Calculated properties

Ga3B2As4Sb (R3m) (biaxial ε∥ = +2%, (0001) plane) was studied in DFT (PBE), where its energy relative to the unstrained cell equals 7.680 meV/atom and its mean in-plane stress, positive in tension equals 2.858 GPa.

Within r2SCAN meta-GGA, SnGe3O8 (P2) (uniaxially strained by +2% along [001]) is found to have an energy relative to the unstrained cell of 3.946 meV/atom and a uniaxial stress, positive in tension of 6.685 GPa.

Within PET-MAD-S 1.6 (machine-learned potential), CuBi (P63/mmc) (uniaxially strained by +2.4% along [1-100]) is found to have an energy relative to the unstrained cell of 2.731 meV/atom and a uniaxial stress, positive in tension of 1.706 GPa.

Within MACE-MPA-0 (machine-learned potential), L12 Fe3Pt (Pm-3m) ((001) biaxial strain, ε∥ = +2.4%, ε⊥ = 0) is found to have an energy relative to the unstrained cell of 15.89 meV/atom and a mean in-plane stress, positive in tension of 7.899 GPa.

Within DFT (PBE), InGa5P6 (Cm) (biaxial ε∥ = +3%, (001) plane) is found to have an energy relative to the unstrained cell of 14.99 meV/atom and a mean in-plane stress, positive in tension of 3.548 GPa.

Al3InAs4 (P-43m) (uniaxially strained by +0.5% along [110]) was studied in PBE+D3, where its energy relative to the unstrained cell equals 0.159 meV/atom and its uniaxial stress, positive in tension equals 0.469 GPa.

Within PET-OMAD-S (machine-learned potential), Mg3N2O8 (P21/c) (uniaxially strained by -1% along [001]) is found to have an energy relative to the unstrained cell of 0.336 meV/atom and a uniaxial stress, positive in tension of -1.052 GPa.

Within DFT (PBEsol), Ru5Si3 (Pbam) (-0.8% biaxial strain in the (001) plane) is found to have an energy relative to the unstrained cell of 2.324 meV/atom and a mean in-plane stress, positive in tension of -3.392 GPa.

Within PET-MAD-S 1.6 (machine-learned potential), TiVCo2Si2 (Pmn21) (biaxial ε∥ = +1.5%, (001) plane) is found to have an energy relative to the unstrained cell of 5.449 meV/atom and a mean in-plane stress, positive in tension of 4.677 GPa.

Within DFT-LDA, VTiCN (P4/mmm) (+1% uniaxial strain along [001]) (remark: doubtful) is found to have an energy relative to the unstrained cell of 1.734 meV/atom.

Within SevenNet-0 (machine-learned potential), tetragonal perovskite BaTiO3 ((100) biaxial strain, ε∥ = +3%, ε⊥ = 0) is found to have an energy relative to the unstrained cell of 16.40 meV/atom and a mean in-plane stress, positive in tension of 5.889 GPa.

shandite-type Co3InSnS2 (applied [11-20]–[0001] shear of +2.25%) was studied in PET-OMat-S (machine-learned potential), where its energy relative to the unstrained cell equals 1.458 meV/atom and its shear stress equals 1.317 GPa.

Within PET-OMat-S (machine-learned potential), LaB6 (Pm-3m) (applied [110]–[001] shear of +1.5%) is found to have an energy relative to the unstrained cell of 0.534 meV/atom and a shear stress of 1.161 GPa.

AgCuCl2 (P3m1) (biaxial ε∥ = +2.4%, (0001) plane) was studied in GFN1-xTB (tight binding), where its energy relative to the unstrained cell equals 4.203 meV/atom and its mean in-plane stress, positive in tension equals 1.220 GPa.

NbO2 (C2/m) (biaxial ε∥ = +0.75%, (001) plane) was studied in WC, where its energy relative to the unstrained cell equals 1.969 meV/atom and its mean in-plane stress, positive in tension equals 3.116 GPa.

Within MACE-MPA-0 (machine-learned potential), HfGeO4 (Cmmm) (-2.4% biaxial strain in the (010) plane) is found to have an energy relative to the unstrained cell of 24.77 meV/atom and a mean in-plane stress, positive in tension of -15.59 GPa.

Within EDIP (force field), moissanite-6H (SiC) (biaxial ε∥ = +2.4%, (11-20) plane) is found to have an energy relative to the unstrained cell of 17.75 meV/atom and a mean in-plane stress, positive in tension of 11.11 GPa.

Within DFT (PBEsol), YLuO3 (P63/mmc) (uniaxially strained by -1.2% along [0001]) is found to have an energy relative to the unstrained cell of 1.243 meV/atom and a uniaxial stress, positive in tension of -2.100 GPa.

Within PET-OMat-S (machine-learned potential), Co2Pt3Ni (C2/m) (-1.5% biaxial strain in the (001) plane, other dimensions held) is found to have an energy relative to the unstrained cell of 8.479 meV/atom and a mean in-plane stress, positive in tension of -6.727 GPa.

An isolated sheet of BiSb3S6 (+0.5% in-plane uniaxial strain perpendicular to the shortest lattice vector) was studied in PET-MAD-S 1.6 (machine-learned potential), where its energy relative to the unstrained cell equals 0.034 meV/atom and its uniaxial stress, positive in tension equals 0.065 N/m.

Within SevenNet-0 (machine-learned potential), TiMoCN (Cm) (biaxial ε∥ = -1.2%, (001) plane) is found to have an energy relative to the unstrained cell of 3.389 meV/atom and a mean in-plane stress, positive in tension of -4.172 GPa.

HfSnSi2O8 (I-4m2) (+3% shear strain between [100] and [001]) was studied in SevenNet-0 (machine-learned potential), where its energy relative to the unstrained cell equals 2.590 meV/atom and its shear stress equals 2.486 GPa.

Within DFT (PBEsol), beta-Li3VO4 (biaxial ε∥ = +1.5%, (001) plane) is found to have an energy relative to the unstrained cell of 1.518 meV/atom and a mean in-plane stress, positive in tension of 1.778 GPa.

InGaSnO5 (P2/m) ((001) biaxial strain, ε∥ = -4.5%, ε⊥ = 0) was studied in PET-MAD-S 1.6 (machine-learned potential), where its energy relative to the unstrained cell equals 67.48 meV/atom and its mean in-plane stress, positive in tension equals -20.32 GPa.

Within MEAM (force field), MnFe2Ni9 (Cmmm) (+3% biaxial strain in the (100) plane) is found to have an energy relative to the unstrained cell of 19.76 meV/atom and a mean in-plane stress, positive in tension of 9.040 GPa.

Within PBE+D3(BJ), NiAs-type BaO ((0001) biaxial strain, ε∥ = +1%, ε⊥ = 0) is found to have an energy relative to the unstrained cell of 2.050 meV/atom and a mean in-plane stress, positive in tension of 1.664 GPa.

Nb3As (Pm-3n) (+1.12% shear strain between [001] and [110]) was studied in DFT (PBEsol), where its energy relative to the unstrained cell equals 0.586 meV/atom and its shear stress equals 1.003 GPa.

A sheet of GeSe (+2% uniaxial strain in its plane, at right angles to a shortest lattice vector) was studied in DFT (PBEsol), where its energy relative to the unstrained cell equals 0.903 meV/atom and its uniaxial stress, positive in tension equals 0.430 N/m.

HgCd7S6Te2 (P3m1) (biaxial ε∥ = +1%, (0001) plane) was studied in PBE+D3(BJ), where its energy relative to the unstrained cell equals 1.441 meV/atom and its mean in-plane stress, positive in tension equals 0.855 GPa.

In3GaSe3S (P3m1) (biaxial ε∥ = +1.5%, (0001) plane) was studied in PBE+D3(BJ), where its energy relative to the unstrained cell equals 3.106 meV/atom and its mean in-plane stress, positive in tension equals 1.206 GPa.

Cd2SeTe (Cm) ((001) biaxial strain, ε∥ = +2%, ε⊥ = 0) was studied in PET-OMAD-S (machine-learned potential), where its energy relative to the unstrained cell equals 7.535 meV/atom and its mean in-plane stress, positive in tension equals 1.849 GPa.

delta-MoN (P63mc) ((0001) biaxial strain, ε∥ = -3%, ε⊥ = 0) was studied in PET-MAD-S 1.6 (machine-learned potential), where its energy relative to the unstrained cell equals 34.62 meV/atom and its mean in-plane stress, positive in tension equals -19.99 GPa.